A neutral vacancy on the O sublattice (next to 1 Fe) in trigonal Ba₃ScFe₂O₉ [P-3m1, trigonal] (30-atom cell, from the pure elements) was studied in r2SCAN meta-GGA, where its formation energy equals 1.08 eV. monoclinic Hf₂Zr₃Se₄Te₆ [Cm, monoclinic] was studied in r²SCAN+D3(BJ), where its formation energy from the elements equals -1.23 eV per atom. Within DFT (PBEsol), the (110) face of cubic MgCu₂In [Fm-3m, cubic] (8.9 Å film) is found to have a surface energy γ of 0.93 J/m2. Re at the Co position in γ′-TiCo₃ (8.33% Re) was studied in N12, where its DOS within ~0.4 eV of EF equals 1.175 states/eV per atom, its net spin magnetic moment per cell equals 0.046 μB and its largest atomic spin magnetic moment equals 0.016 μB.